Calculated properties

C1 Ge1 Nb2 [P6$_3$/mmc] (using the Nb$_2$CIn cell parameters) was studied in GGA-PBEsol, where its density of states within about 0.2 eV of the Fermi level equals 0.517 states/eV per atom.